With r2SCAN+rVV10, we obtain for a freestanding (211)-oriented antipolar Pbca HfO<sub>2</sub> thin film with a thickness of 5 cation layers (indexed with a = 10.0 Å, b = 5.2 Å, c = 5.0 Å, clean slab biaxially strained by +1.5%) (remark: not checked against measurements) a separation of cation layers 1 and 2 (layer 1 outermost, mean of the two faces) of 2.904 Å and a separation of cation layers 2 and 3 (layer 1 outermost, mean of the two faces) of 2.900 Å.
With r2SCAN+rVV10, we obtain for a freestanding (001)-oriented ZrO<sub>2</sub> thin film 12 cation layers thick, cut from the ferroelectric orthorhombic Pca2_1 phase (without surface passivation, polar axis along [001], surfaces designated by the film's polarization as cut) (remark: not checked against measurements; the film left that phase as it relaxed, and what it became depends on the search) a separation of cation layers 1 and 2 (layer 1 at the face with positive polarization charge) of 2.276 Å, a separation of cation layers 2 and 3 (layer 1 at the face with positive polarization charge) of 2.851 Å, a separation of cation layers 3 and 4 (layer 1 at the face with positive polarization charge) of 2.319 Å, a separation of cation layers 4 and 5 (layer 1 at the face with positive polarization charge) of 2.845 Å, a separation of cation layers 5 and 6 (layer 1 at the face with positive polarization charge) of 2.326 Å and a separation of cation layers 6 and 7 (layer 1 at the face with positive polarization charge) of 2.845 Å.
Calculations on a freestanding (001)-oriented Hf<sub>0.5</sub>Zr<sub>0.5</sub>O<sub>2</sub> thin film 6 cation layers thick, cut from the ferroelectric orthorhombic Pca2_1 phase (polar c axis, alternating Hf and Zr planes, 3 H<sub>2</sub>O adsorbed on each surface per 26 Å² cell, surfaces labeled by the as-cut polarization) with r2SCAN+rVV10 (remark: not checked against measurements; the film left that phase as it relaxed, and what it became depends on the search) yield a separation of cation layers 1 and 2 (layer 1 at the face with positive polarization charge) of 2.535 Å, a separation of cation layers 2 and 3 (layer 1 at the face with positive polarization charge) of 2.525 Å, a separation of cation layers 3 and 4 (layer 1 at the face with positive polarization charge) of 2.532 Å, a separation of cation layers 4 and 5 (layer 1 at the face with positive polarization charge) of 2.526 Å and a separation of cation layers 5 and 6 (layer 1 at the face with positive polarization charge) of 2.534 Å.
Calculations on a (0001) slab in vacuum with 10 cation layers cleaved from bulk wurtzite GaN (space group P6_3mc) ((2×2) surface cell of 35 Å², F⁻ added to the positive face and H⁺ to the negative face, 3 of each) with r2SCAN+rVV10 (remark: not checked against measurements) yield a separation of cation layers 1 and 2 (layer 1 at the face with positive polarization charge) of 2.592 Å, a separation of cation layers 2 and 3 (layer 1 at the face with positive polarization charge) of 2.596 Å, a separation of cation layers 3 and 4 (layer 1 at the face with positive polarization charge) of 2.595 Å, a separation of cation layers 4 and 5 (layer 1 at the face with positive polarization charge) of 2.594 Å, a separation of cation layers 5 and 6 (layer 1 at the face with positive polarization charge) of 2.593 Å and a separation of cation layers 6 and 7 (layer 1 at the face with positive polarization charge) of 2.593 Å.
With r2SCAN+rVV10, we obtain for a freestanding (001)-oriented film of θ-phase Al<sub>2</sub>O<sub>3</sub> (C2/m, 6 cation layers thick) (orientation referred to a 11.8 Å × 2.9 Å × 5.6 Å cell, 2×1 periodic cell, after adsorption of 5 H<sub>2</sub>O per 34 Å² on each face) (remark: not checked against measurements) a separation of cation layers 1 and 2 (layer 1 outermost, mean of the two faces) of 2.613 Å, a separation of cation layers 2 and 3 (layer 1 outermost, mean of the two faces) of 2.841 Å and a separation of cation layers 3 and 4 (layer 1 outermost, mean of the two faces) of 2.608 Å.
Calculations on a (10-10) slab in vacuum with 6 cation layers cleaved from bulk wurtzite AlN (space group P6_3mc) (3 adsorbed H<sub>2</sub>O per face in a 2×1 cell (31 Å²)) with r2SCAN+rVV10 (remark: not checked against measurements) yield a separation of cation layers 1 and 2 (layer 1 outermost, mean of the two faces) of 2.700 Å, a separation of cation layers 2 and 3 (layer 1 outermost, mean of the two faces) of 2.688 Å and a separation of cation layers 3 and 4 (layer 1 outermost, mean of the two faces) of 2.687 Å.
Calculations on a (10-10) slab in vacuum with 6 cation layers cleaved from bulk wurtzite ZnO (space group P6_3mc) (2×1 cell, with 1 × (O replaced by 2 F) on each face per 34 Å² cell) with r2SCAN+rVV10 (remark: not checked against measurements) yield a separation of cation layers 1 and 2 (layer 1 outermost, mean of the two faces) of 2.809 Å, a separation of cation layers 2 and 3 (layer 1 outermost, mean of the two faces) of 2.794 Å and a separation of cation layers 3 and 4 (layer 1 outermost, mean of the two faces) of 2.798 Å.
Calculations on a freestanding (110)-oriented rutile TiO<sub>2</sub> (P42/mnm) film 4 cation layers thick (2×1 cell, with 2 × (O replaced by 2 F) on each face per 38 Å² cell) with r2SCAN+rVV10 (remark: not checked against measurements) yield a separation of cation layers 1 and 2 (layer 1 outermost, mean of the two faces) of 3.316 Å and a separation of cation layers 2 and 3 (layer 1 outermost, mean of the two faces) of 3.232 Å.